DFT results

r2SCAN+U gives monoclinic SrLaFeRuO6 (Pc) a principal EFG component Vzz at the Sr site of -3.98 ×10²¹ V/m², a quadrupole asymmetry parameter for strontium of 0.55, an abs(CQ) for Sr of 29.4 MHz, a max. NQR freq. (Sr) of 4.78 MHz, a principal EFG component Vzz at the La site of -10.3 ×10²¹ V/m² and a quadrupole asymmetry parameter for lanthanum of 0.55. DFT-r2SCAN predicts that Cu6InGe (Pmm2) has a worst-axis resistivity scaling figure of merit ρ0 × λ of 10.6 ×10⁻¹⁶ Ω m².